Task: estimate the r2SCAN+rVV10 result for RuAl (110)/ML PbI₂ (remark: the sheet didn't stay whole).
Answer: work of adhesion W_adh for rigid separation 1.069 J/m², vertical distance between the monolayer and the surface 2.629 angstrom, work function Φ of the contact 4.816 eV and vacuum level shift on adding the 2D layer -0.260 eV

Q: What does r2SCAN+rVV10 give for a tetragonal W₅Si₃ (100)/cubic FeNi₃ (100) stack?
A: The W_sep is 3.72 J/m², the smallest cross-interface atomic separation is 2.36 angstrom and the ΔΦ (film relative to the substrate) is -0.35 eV.

Task: estimate the DFT (r2SCAN) result for indium replacing silicon at the interface between NiSi(100) and Si(111) (0.65×10¹⁴ per cm²) (remark: the contact is strongly strained; the reference site may not be converged; an idealized interface; this method failed its lab check).
Answer: solute segregation energy ΔE_seg referenced to a bulk-like site in Si -1.16 eV and ΔE_seg (NiSi bulk → interface) -0.78 eV

Q: What does r2SCAN+rVV10 with HSE06 band edges give for P213 PtAl(100) on P2/c ZnWO4(010) (remark: this method failed a lab check: a barrier's change between two metals on one substrate)?
A: The n-SBH is 0.34 eV and the p-SBH is 4.01 eV.

Q: What does r2SCAN with HSE06 band edges give for a Mo₂C contact on Ge (110) (remark: this method failed its lab check)?
A: The n-SBH is 0.46 eV and the p-SBH is 0.19 eV.

Task: estimate the hybrid DFT (HSE06) result for N in place of Si at the interface of TiSi(101) on Si(001) (1.69×10¹⁴ per cm²) (remark: another sort of site lies lower; a lone dopant may differ; an idealized interface; the same calculation in r2SCAN failed its lab check).
Answer: solute segregation energy ΔE_seg referenced to a bulk-like site in Si -1.50 eV, ΔE_seg (TiSi bulk → interface) -0.45 eV, ΔE for impurity transfer (bulk Si → bulk TiSi) -1.06 eV and change in the conduction-band Schottky barrier with dopant segregation (doped − undoped) 0.10 eV

Q: What does r2SCAN+rVV10 give for a tetragonal Pb₂ZrTiO₆ (110) [perovskite (100)]/cubic GaAs (100) stack?
A: The W_sep is 1.24 J/m², the smallest cross-interface atomic separation is 1.89 angstrom and the interface dipole is -1.03 eV.

Task: estimate the r2SCAN+rVV10 with HSE06 band edges result for tetragonal ZnSnP₂ (100) with a tetragonal ZnSnAs₂ (100) overlayer, lattice match 2 (remark: not checked against measurements).
Answer: band offset VBM(film) − VBM(substrate) 0.48 eV and band offset CBM(film) − CBM(substrate) -0.59 eV

Q: What does r2SCAN+rVV10 with HSE06 band edges give for cubic LuRh₂ (110) deposited on orthorhombic FeP₂ (010) (remark: this method failed a lab check: a barrier's change between two metals on one substrate)?
A: The n-SBH is 0.37 eV and the p-SBH is 1.24 eV.

Task: estimate the r2SCAN with HSE06 band edges result for GdB6 on Ga2AsP(110) (remark: this method failed its lab check; 4f levels left out).
Answer: n-SBH 0.76 eV and p-SBH 1.05 eV

Q: What does r2SCAN+rVV10 with HSE06 band edges give for rock-salt NdTe (100) deposited on hexagonal MoSe₂ (0001) (remark: this method failed a lab check: a barrier's change between two metals on one substrate; 4f levels left out)?
A: The n-SBH is 0.43 eV and the p-SBH is 0.97 eV.

Q: What does r2SCAN+rVV10 give for a tetragonal CuInSe₂ (103)/tetragonal AgGaS₂ (103) stack?
A: The W_sep is 1.52 J/m², the min. cross-interface atomic distance is 2.27 angstrom and the interface dipole is -0.67 eV.

Task: estimate the DFT (r2SCAN) result for Ru₃Lu on a HfO₂ substrate (remark: a learned potential made the glass; this method failed a lab check: effective work function on HfO₂).
Answer: EWF 3.810 eV

Task: estimate the r2SCAN+rVV10 with HSE06 band edges result for cubic BeS (110) with a trigonal BaMg₂Sb₂ (0001) overlayer.
Answer: band offset VBM(film) − VBM(substrate) 2.83 eV and band offset CBM(film) − CBM(substrate) -0.09 eV

Q: What does r2SCAN+rVV10 give for P-6m2 WC(10-10) on Fm-3m TaN(100)?
A: The W_sep is 4.44 J/m², the smallest cross-interface atomic separation is 2.00 angstrom and the ΔΦ (film relative to the substrate) is 2.57 eV.

Task: estimate the r2SCAN+rVV10 result for a tetragonal BaTiO₃ (100)/orthorhombic Ba₂PdF₆ (100) stack.
Answer: smallest cross-interface atomic separation 2.02 angstrom